According to r2SCAN on r2SCAN+rVV10 geometries, a surface Ir atom (bonded to H and 9 Ir; 1.2 Å below the adsorbate-free surface's top heavy atom) beside intact adsorbed SiH(NMe2)3 on Ir(111), with a quarter layer of O in fcc hollows (2×2) (coverage 0.98 per nm²) (remark: at best metastable, as a reacted form is lower) has a net Bader charge of the iridium atom in the ground state of -0.01 e and a q_Bader(Ir) with the core hole (hole charge included) of -0.17 e.
At the r2SCAN+rVV10 level, lone Ir adatom on a suspended h-BN sheet, one layer thick, with a tetravacancy of one N and its three neighbours, its 6 edge atoms each saturated with one H (where it lands) shows a Bader charge of Ir of -0.08 e, a Hirshfeld atomic spin moment, Ir of 0.87 μ_B, a total magnetic moment of 1 μ_B, a shortest iridium–nitrogen distance of 2.02 Å and a shortest iridium–boron distance of 2.25 Å.
According to r2SCAN+rVV10, Ir adatom on free-standing 1L 1H-WSe2 with one top-face Se atom exchanged for O (where it lands from below) has a Bader charge of Ir of -0.12 e, a Hirshfeld atomic spin moment, Ir of 0.60 μ_B, a total magnetic moment of 1 μ_B, a shortest iridium–selenium distance of 2.34 Å and a shortest iridium–tungsten distance of 2.69 Å.